DFT results

| crystal | case | method | remark | free-surface segregation energy from a substitutional site in bulk CoSi2 (negative if bound) (solute on the CoSi2 fracture surface) [eV] |
|---|---|---|---|---|
| substitution of Si by Al at the coincidence interface formed by the Si-terminated (111) surface of CoSi₂ and the Ta-terminated (0001) surface of WC-type TaN | A = 0.86 nm² per solute, coincidence lattice of 7:12 surface meshes, azimuthal rotation 10.9°, TaN strained by -2.2% and -2.2% | DFT (r2SCAN) | not checked against measurements; an idealized interface, with no sites tried inside the TaN; the conductor would break within itself first | -0.05 |
| Cl substituting for Si at the coincidence interface of Si-terminated CoSi2(111) with Ru(0001) | one solute atom per 0.86 nm², matched at 7:13 surface cells, rotated by 5.2°, Ru strained by 2% and 2% | DFT (r2SCAN) | not checked against measurements; an idealized interface, with no sites tried inside the Ru; the conductor would break within itself first | -3.62 |
| Sb substituting for Si at the coincidence interface of Si-terminated CoSi2(111) with β-Si3N4(0001) | one solute atom per 0.49 nm², matched at 4:1 surface cells, rotated by 0°, Si3N4 strained by -1.2% and -1.2% | DFT (r2SCAN) | not checked against measurements; an idealized interface, with no sites tried inside the Si3N4; the fracture surfaces are metastable | -2.41 |
| S substituting for Co at the coincidence interface of Si-terminated CoSi2(111) with N-terminated wurtzite AlN(000-1) | A = 1.10 nm² per solute, coincidence lattice of 9:13 surface meshes, azimuthal rotation 13.9°, AlN strained by 0.7% and 0.7% | DFT (r2SCAN) | not checked against measurements; an idealized interface, with no sites tried inside the AlN; the conductor would break within itself first | -2.36 |